Compound	Symmetry	Theory	Formation energy [eV per atom]
Zr4W	I4/m	r2SCAN+rVV10	0.08